Computed values

Crystal & System & Functional & Remark & z coordinate relative to the highest non-hydrogen atom of the slab without adsorbate [angstrom] \\
\hline
am-SiO$_2$ with a surface OH concentration of 4.1 per nm² & F atom (in a molecule with no bond to the surface; bonded to C; F-C 1.36 Å; one of 2 alike) of intact adsorbed hexafluorobutadiene, coverage 0.69 × 10¹⁴ cm⁻² & r2SCAN+rVV10 & one small patch, and a learned potential made the glass; the surface is metastable, as it has a lower form & 0.1 \\